First-principles data

Sr2ZnP2 (space group Ibam), at 300 K | r²SCAN+rVV10 | median free path (heat carriers) 41 nm | median speed (heat carriers) 2.5 km/s | median lifetime (heat carriers) 14 ps
ZnMn₂SnO₆ (space group R3), T = 600 K | r²SCAN+U | median free path (heat carriers) 19 nm | median speed (heat carriers) 3.4 km/s | median lifetime (heat carriers) 4.3 ps